Computed values

With r2SCAN with spin–orbit coupling, we obtain for p-type transport in monoclinic K3VO10S2 (P21, #4) (remark: The holes are so heavy that they may hop rather than move in bands, which the calculation assumes) a Seebeck coefficient at 300 K (doping 1e+18 per cm³) of 775 μV/K, a Seebeck coefficient at 300 K (doping 1e+19 per cm³) of 576 μV/K, a Seebeck coefficient at 300 K (doping 1e+20 per cm³) of 377 μV/K and a Seebeck coefficient at 300 K (doping 1e+21 per cm³) of 172 μV/K. Calculations on holes in C2H8Li2N10O3 (P-1) with r2SCAN with spin–orbit coupling (remark: The holes are so heavy that they may hop rather than move in bands, which the calculation assumes) yield a Seebeck coefficient at 300 K (doping 1e+18 per cm³) of 734 μV/K, a Seebeck coefficient at 300 K (doping 1e+19 per cm³) of 536 μV/K, a Seebeck coefficient at 300 K (doping 1e+20 per cm³) of 336 μV/K and a Seebeck coefficient at 300 K (doping 1e+21 per cm³) of 123 μV/K. Calculations on p-type transport in orthorhombic Ti3Bi2La2O12 (Fmm2, #42) with r2SCAN with spin–orbit coupling yield a Seebeck coefficient at 300 K (doping 1e+18 per cm³) of 699 μV/K, a Seebeck coefficient at 300 K (doping 1e+19 per cm³) of 501 μV/K, a Seebeck coefficient at 300 K (doping 1e+20 per cm³) of 309 μV/K and a Seebeck coefficient at 300 K (doping 1e+21 per cm³) of 154 μV/K. Calculations on n-type carriers in trigonal SrSiTeO6 (P312, #149) with HSE06 with spin–orbit coupling yield a Seebeck coefficient at 300 K (doping 1e+18 per cm³) of -416 μV/K, a Seebeck coefficient at 300 K (doping 1e+19 per cm³) of -225 μV/K and a Seebeck coefficient at 300 K (doping 1e+20 per cm³) of -76 μV/K.